We ran HISS on V_O defect in the interface region of a-Al2O3 on a-SiO2 (distance to interface 2 = 3.2 Å, in a-Al2O3, Al coordination number 3) (remark: one site in one model; not converged with the cell's size; an unsure charge correction; a lower structure may be missing; the same calculation in HSE06 missed its lab check) and found that its thermodynamic transition level ε(+2/0) relative to the valence band maximum of amorphous Al2O3 is 4.36 eV.